First-principles data

Task: estimate the r²SCAN+rVV10 result for AlMe2Cl adsorbed on fluorinated rutile SnO2(110), with 4.7 terminal F and 4.7 bridging F per nm² (coverage 0.78 per nm², reacted: its Al on 2 F, rearranged, and in the adsorbate 1 Al-C bond opened and 1 C-C bond formed) (remark: not checked against measurements; electrons probably enter the slab's conduction band, so it's sensitive to the cell and method; depends on the slab's thickness; counts from the monomer, though the vapour can be largely dimers).
Answer: reactive adsorption energy from the gas (negative if exothermic) -3.15 eV

Task: estimate the HSE06-D3//r²SCAN+rVV10 result for SiMe3Cl adsorbed on GaN(10-10), with one OH on each top Ga and one H on each top N (coverage 1.01 per nm², reacted: split into SiC3H10O (with OH from the surface, unbound) and Cl (on Ga), 1 Si-Cl bond opened) (remark: not checked against measurements; other products may be lower).
Answer: reactive adsorption energy from the gas (negative if exothermic) -1.41 eV

Q: What does HSE06-D3//r²SCAN+rVV10 give for adsorbed SiH₃(NiPr₂) on a bare β-Si₃N₄ (0001) surface (coverage 0.67 per nm², reacted: split into SiC6H14N (on N and Si), H (on Si) and 2 × H (on N), 1 Si-H and 2 C-H bonds opened) (remark: not checked against measurements; the surface is metastable, as it has a lower form; other products may be lower)?
A: The reactive adsorption energy from the gas (negative if exothermic) is -7.95 eV.

Q: What does ωB97M-V//r²SCAN+rVV10 give for NO adsorbed on Ge(100)-(2×1), with one OH and one H on each dimer, and every OH on the same side of the row (coverage 0.78 per nm², reacted: its N on 2 Ge, inserted into a surface bond, and in the surface 1 Ge-Ge bond opened) (remark: not checked against measurements; other products may be lower)?
A: The reactive adsorption energy from the gas (negative if exothermic) is -0.65 eV.

Q: What does HSE06-D3//r²SCAN+rVV10 give for hexafluorobutadiene adsorbed on bare monoclinic HfO2(001) (coverage 0.95 per nm², reacted: split into C4F4 (on Hf and O) and 2 × F (on Hf), 2 C-F bonds opened) (remark: not checked against measurements; the surface is metastable, as it has a lower form; other products may be lower)?
A: The reactive adsorption energy from the gas (negative if exothermic) is -5.59 eV.